Relaxed structures from a DFT study of interstitial Cu in Bi3SbTe6 (R-3m)

They can include metastable forms and reference structures, such as a clean host or a free molecule. Learned potentials proposed many of the starting structures, and made any amorphous part.

A periodic cell (Bi18CuSb6Te36, charge -1), relaxed in HSE06:
61
Lattice="-4.3691 -2.5225 -10.4233 8.7383 5.045 -10.4233 0 -15.1351 0" pbc="T T T"
Sb 4.362 -7.533 -18.914
Bi 4.401 0.046 -18.909
Te 4.39 -9.941 -17.223
Te 2.25 -6.347 -17.205
Te 4.348 -2.471 -17.147
Te 2.578 -13.612 -17.048
Te -0.006 -12.654 -14.222
Te 4.426 -12.547 -14.207
Te 2.249 -8.795 -14.204
Te 6.508 -8.781 -14.191
Te 0.011 -5.097 -14.234
Te 4.367 -5.096 -14.19
Te 2.115 -1.195 -14.223
Te 6.587 -1.171 -14.206
Sb 0.039 -15.078 -12.524
Bi -2.205 -11.29 -12.527
Bi 2.2 -11.335 -12.523
Bi 6.575 -11.304 -12.467
Sb 4.381 -7.594 -12.505
Bi 0.002 -7.543 -12.495
Bi -2.133 -3.75 -12.531
Bi 2.2 -3.781 -12.527
Bi 6.547 -3.743 -12.497
Bi 4.362 0.055 -12.524
Te -2.192 -13.843 -10.504
Te 2.212 -13.825 -10.453
Te -0.014 -10.101 -10.479
Te -2.168 -6.295 -10.522
Te 2.202 -6.278 -10.512
Te 6.543 -6.245 -10.523
Te -0.008 -2.494 -10.505
Te 4.326 -2.479 -10.478
Te 4.373 -10.093 -10.436
Te 6.524 1.314 -10.437
Cu 4.367 -12.581 -9.536
Bi -2.144 -16.338 -8.461
Bi -2.235 -8.782 -8.461
Bi 2.143 -8.784 -8.46
Bi 6.58 -8.772 -8.486
Bi 4.356 -5.062 -8.462
Sb -0.004 -5.019 -8.489
Bi 6.541 -1.271 -8.457
Bi -0.036 -12.584 -8.44
Bi 2.163 -1.257 -8.44
Sb 4.389 -12.569 -6.988
Te -2.287 -11.337 -6.783
Te -0.03 -7.444 -6.782
Te -2.077 -3.786 -6.8
Te 2.117 -3.833 -6.785
Te 0.015 -15.092 -6.677
Te 4.375 -7.555 -6.722
Te 1.844 -11.139 -6.588
Te 4.354 -0.355 -6.586
Te 2.239 -13.807 -3.788
Te -0.068 -10.007 -3.812
Te 2.112 -6.235 -3.765
Te -0.013 -2.536 -3.766
Bi 0.026 -12.534 -2.106
Sb -0.044 -4.972 -2.082
Te 0.051 -15.072 -0.062
Te 0.003 -7.515 -0.088

A periodic cell (Bi18CuSb6Te36, net moment 1 μB), relaxed in HSE06:
61
Lattice="-4.3691 -2.5225 -10.4233 8.7383 5.045 -10.4233 0 -15.1351 0" pbc="T T T"
Sb 4.335 -7.576 -18.795
Bi 4.38 -0.051 -18.827
Te 2.083 1.203 -17.164
Te 4.347 -10.015 -17.114
Te 2.24 -6.343 -17.1
Te 4.358 -2.543 -17.049
Te 2.25 -8.796 -14.169
Te 6.502 -8.771 -14.158
Te 4.375 -5.11 -14.172
Te 0.024 -5.045 -14.224
Te 6.615 -1.222 -14.17
Te 4.39 2.535 -14.227
Te -0.024 -12.757 -14.127
Te 2.046 -1.209 -14.128
Bi 2.215 -11.356 -12.483
Bi 0.029 -7.554 -12.493
Sb 4.395 -7.54 -12.476
Bi 6.58 -3.766 -12.492
Bi 4.38 0.029 -12.484
Bi 6.571 3.793 -12.474
Bi -2.201 -11.321 -12.433
Bi -2.146 -3.817 -12.447
Bi 2.203 -3.813 -12.434
Sb -0.016 -0.008 -12.302
Te 4.365 -10.079 -10.463
Te 6.561 1.252 -10.463
Te -2.191 -13.864 -10.386
Te 0.008 -10.103 -10.425
Te -2.18 -6.312 -10.424
Te 2.185 -6.306 -10.425
Te 6.551 -6.299 -10.424
Te 0.006 -2.532 -10.386
Te 4.362 -2.508 -10.425
Te 2.185 1.262 -10.424
Sb 4.386 2.532 -8.545
Bi -0.01 -12.641 -8.366
Bi -2.209 -8.845 -8.357
Bi 2.168 -8.798 -8.416
Bi 6.515 -8.794 -8.403
Sb -0.024 -5.071 -8.372
Bi 4.342 -5.058 -8.356
Bi -2.2 -1.27 -8.375
Bi 2.155 -1.255 -8.367
Bi 6.571 -1.29 -8.416
Te -2.245 -11.389 -6.678
Te 2.325 -11.402 -6.72
Te -0.004 -7.501 -6.678
Te -2.131 -3.84 -6.691
Te 2.121 -3.816 -6.679
Te 4.394 0.146 -6.721
Te 4.346 -7.566 -6.625
Te -0.019 -0.011 -6.622
Cu 4.373 -12.608 -5.22
Te 0.012 -10.069 -3.8
Te 2.13 -6.269 -3.748
Te 0.023 -2.596 -3.735
Te 2.288 1.321 -3.685
Sb 0.036 -5.036 -2.053
Bi -0.009 -12.562 -2.024
Te 0.001 -7.567 -0.001
Te 0.001 0 -0.002

A periodic cell (Bi18CuSb6Te36, charge +1), relaxed in DD-RSH-CAM:
61
Lattice="-4.3691 -2.5225 -10.4233 8.7383 5.045 -10.4233 0 -15.1351 0" pbc="T T T"
Sb 4.352 -7.481 -18.961
Bi 4.358 -0.04 -18.814
Te 4.366 -9.991 -17.097
Te 2.257 -6.338 -17.115
Te 2.113 1.221 -17.119
Te 4.35 -2.522 -17.015
Cu 4.385 2.525 -16.637
Te 0.004 -5.039 -14.253
Te 0 -12.669 -14.165
Te 2.235 -8.802 -14.181
Te 6.505 -8.797 -14.184
Te 4.365 -5.104 -14.189
Te 2.135 -1.231 -14.166
Te 6.6 -1.23 -14.182
Te 4.365 -12.613 -14.03
Sb -0.009 -15.139 -12.501
Bi -2.197 -11.35 -12.478
Sb 4.4 -7.569 -12.517
Bi 0.01 -7.538 -12.48
Bi -2.143 -3.786 -12.468
Bi 2.178 -3.792 -12.479
Bi 6.584 -3.789 -12.48
Bi 2.138 -11.303 -12.397
Bi 4.386 -0.064 -12.397
Bi 6.608 3.816 -12.402
Te -2.183 -13.874 -10.424
Te -0.028 -10.074 -10.408
Te 4.37 -10.079 -10.425
Te -2.183 -6.31 -10.438
Te 2.177 -6.311 -10.412
Te 6.551 -6.301 -10.437
Te 4.368 -2.553 -10.408
Te -4.348 -2.51 -10.407
Te -0.001 -2.521 -10.426
Te 8.729 -2.526 -10.412
Te 2.176 1.258 -10.396
Te 6.562 1.258 -10.424
Sb 0.066 -5.102 -8.54
Sb 4.267 2.464 -8.533
Bi -0.035 -12.623 -8.352
Bi 2.179 -8.847 -8.358
Bi 6.513 -8.819 -8.392
Bi 2.157 -1.285 -8.354
Bi 6.534 -1.257 -8.359
Bi -2.159 -1.245 -8.363
Bi -2.217 -8.808 -8.341
Bi 4.371 -5.083 -8.342
Te -2.268 -11.374 -6.692
Te 2.246 -11.405 -6.691
Te 0.009 -7.487 -6.693
Te -2.1 -3.835 -6.672
Te 2.122 -3.845 -6.693
Te 4.352 0.082 -6.691
Te 4.36 -7.581 -6.593
Te 0.001 0.002 -6.586
Te 0.007 -10.089 -3.829
Te 2.131 -6.279 -3.765
Te 0 -2.58 -3.761
Te 2.243 1.296 -3.764
Sb 0.013 -5.018 -2.094
Bi 0.019 -12.574 -2.043

A periodic cell (Bi18CuSb6Te36, net moment 1 μB), relaxed in DD-RSH-CAM:
61
Lattice="-4.3691 -2.5225 -10.4233 8.7383 5.045 -10.4233 0 -15.1351 0" pbc="T T T"
Sb 4.357 -7.538 -18.886
Bi 4.393 0.029 -18.843
Te 2.253 -6.318 -17.16
Te 4.381 -9.959 -17.149
Te 4.364 -2.488 -17.09
Te 2.37 -13.728 -16.947
Te 4.416 -12.549 -14.264
Te -0.015 -12.64 -14.242
Te 2.242 -8.77 -14.228
Te 6.512 -8.753 -14.235
Te 0.005 -5.066 -14.24
Te 4.366 -5.06 -14.231
Te 2.122 -1.211 -14.244
Te 6.605 -1.194 -14.233
Sb 0.015 -15.091 -12.545
Bi -2.187 -11.303 -12.512
Bi 2.195 -11.315 -12.538
Bi 6.604 -11.292 -12.519
Bi 0.005 -7.545 -12.488
Sb 4.387 -7.535 -12.536
Bi -2.149 -3.75 -12.507
Bi 2.199 -3.762 -12.515
Bi 6.545 -3.741 -12.486
Bi 4.38 0.041 -12.544
Te 2.118 -13.88 -10.501
Te -2.174 -13.836 -10.464
Te 0.001 -10.086 -10.454
Te 4.378 -9.99 -10.491
Te -2.19 -6.278 -10.475
Te 2.192 -6.288 -10.472
Te 6.548 -6.27 -10.475
Te 0.006 -2.483 -10.465
Te 4.344 -2.473 -10.456
Te 6.617 1.268 -10.494
Cu 4.368 -12.584 -10.04
Sb -0.013 -5.023 -8.464
Bi -2.178 -16.358 -8.428
Bi -0.037 -12.588 -8.393
Bi -2.213 -8.793 -8.43
Bi 2.156 -8.78 -8.421
Bi 6.563 -8.769 -8.417
Bi 4.356 -5.036 -8.433
Bi 2.16 -1.257 -8.388
Bi 6.549 -1.26 -8.421
Sb 4.352 -12.59 -7.455
Te -2.277 -11.34 -6.719
Te -0.009 -7.454 -6.734
Te 4.368 -7.536 -6.666
Te -2.096 -3.787 -6.727
Te 2.115 -3.82 -6.721
Te -0.006 -15.106 -6.64
Te 1.994 -11.211 -6.502
Te 4.362 -0.191 -6.497
Te 2.218 -13.823 -3.818
Te -0.044 -10.023 -3.816
Te 2.14 -6.255 -3.808
Te 0.017 -2.544 -3.814
Bi 0.019 -12.548 -2.088
Sb 0.008 -4.995 -2.118
Te 0.02 -15.088 -0.031
Te -0.009 -7.518 -0.049

A periodic cell (Bi18CuSb6Te36, charge -1), relaxed in DD-RSH-CAM:
61
Lattice="-4.3691 -2.5225 -10.4233 8.7383 5.045 -10.4233 0 -15.1351 0" pbc="T T T"
Sb 4.357 -7.535 -18.908
Bi 4.406 0.045 -18.9
Te 4.393 -9.935 -17.189
Te 2.258 -6.338 -17.171
Te 4.346 -2.475 -17.117
Te 2.58 -13.609 -17.024
Te -0.016 -12.667 -14.258
Te 0.012 -5.099 -14.262
Te 2.101 -1.199 -14.257
Te 4.438 -12.538 -14.223
Te 2.256 -8.788 -14.236
Te 6.499 -8.777 -14.228
Te 4.362 -5.093 -14.233
Te 6.595 -1.17 -14.238
Sb 0.028 -15.085 -12.532
Bi -2.194 -11.286 -12.538
Bi 2.187 -11.333 -12.537
Bi 6.59 -11.298 -12.471
Bi -0.002 -7.552 -12.506
Sb 4.385 -7.577 -12.514
Bi -2.144 -3.752 -12.541
Bi 2.208 -3.776 -12.538
Bi 6.538 -3.743 -12.507
Bi 4.357 0.044 -12.538
Te -4.317 -17.593 -10.477
Te -2.194 -13.841 -10.5
Te 2.18 -13.843 -10.478
Te -0.013 -10.101 -10.474
Te 4.371 -10.057 -10.459
Te -2.168 -6.293 -10.521
Te 2.201 -6.277 -10.51
Te 6.545 -6.247 -10.522
Te -0.006 -2.497 -10.501
Te 4.325 -2.479 -10.475
Te 6.555 1.296 -10.46
Cu 4.365 -12.581 -9.509
Bi -2.153 -16.344 -8.451
Bi 2.137 -8.783 -8.451
Bi 6.583 -8.766 -8.478
Sb -0.007 -5.023 -8.485
Bi -0.033 -12.58 -8.433
Bi -2.228 -8.78 -8.447
Bi 4.361 -5.056 -8.447
Bi 2.167 -1.256 -8.434
Bi 6.539 -1.274 -8.45
Sb 4.393 -12.567 -6.9
Te -2.294 -11.341 -6.755
Te -2.068 -3.789 -6.766
Te 2.108 -3.833 -6.756
Te 0.013 -15.094 -6.658
Te 4.371 -7.559 -6.694
Te -0.023 -7.44 -6.748
Te 1.848 -11.136 -6.556
Te 4.356 -0.353 -6.554
Te 2.234 -13.812 -3.823
Te -0.067 -10.003 -3.839
Te 2.11 -6.239 -3.81
Te -0.01 -2.545 -3.805
Bi 0.019 -12.543 -2.118
Sb -0.029 -4.975 -2.091
Te 0.004 -7.517 -0.087

A periodic cell (Bi18CuSb6Te36, net moment 1 μB), relaxed in DD-RSH-CAM:
61
Lattice="-4.3691 -2.5225 -10.4233 8.7383 5.045 -10.4233 0 -15.1351 0" pbc="T T T"
Sb 4.337 -7.576 -18.79
Bi 4.387 -0.054 -18.818
Te 2.098 1.211 -17.151
Te 4.349 -10.02 -17.08
Te 2.239 -6.337 -17.069
Te 4.355 -2.541 -17.004
Te 0.025 -5.043 -14.268
Te 4.389 2.534 -14.271
Te 2.247 -8.798 -14.209
Te 6.505 -8.775 -14.192
Te 4.371 -5.107 -14.203
Te 6.611 -1.223 -14.21
Te -0.018 -12.737 -14.141
Te 2.066 -1.213 -14.143
Bi 2.225 -11.349 -12.488
Bi 0.029 -7.553 -12.508
Sb 4.395 -7.542 -12.481
Bi -2.146 -3.824 -12.456
Bi 6.581 -3.766 -12.508
Bi 4.391 0.034 -12.489
Bi 6.568 3.792 -12.486
Bi -2.206 -11.327 -12.443
Bi 2.195 -3.814 -12.444
Sb -0.017 -0.008 -12.303
Te 4.368 -10.073 -10.461
Te 6.568 1.252 -10.461
Te -2.197 -13.864 -10.388
Te 0.005 -10.097 -10.425
Te -2.178 -6.316 -10.424
Te 2.185 -6.306 -10.425
Te 6.548 -6.295 -10.424
Te 0.002 -2.538 -10.388
Te 4.365 -2.514 -10.425
Te 2.185 1.262 -10.424
Sb 4.387 2.532 -8.545
Bi -0.021 -12.646 -8.36
Bi 2.175 -8.797 -8.406
Bi 6.516 -8.786 -8.394
Sb -0.024 -5.069 -8.367
Bi -2.198 -1.269 -8.363
Bi 2.145 -1.263 -8.361
Bi 6.576 -1.285 -8.406
Bi -2.21 -8.846 -8.342
Bi 4.341 -5.058 -8.341
Te 2.304 -11.398 -6.706
Te -2.135 -3.836 -6.657
Te 4.389 0.126 -6.707
Te -2.241 -11.388 -6.639
Te 4.346 -7.568 -6.581
Te 0 -7.505 -6.646
Te 2.124 -3.813 -6.64
Te -0.018 -0.011 -6.579
Cu 4.373 -12.608 -5.22
Te 0.015 -10.07 -3.845
Te 2.132 -6.274 -3.779
Te 0.021 -2.592 -3.769
Te 2.274 1.313 -3.698
Sb 0.034 -5.035 -2.058
Bi -0.015 -12.559 -2.032
Te 0.001 -7.567 -0.001
Te 0.001 0 -0.002
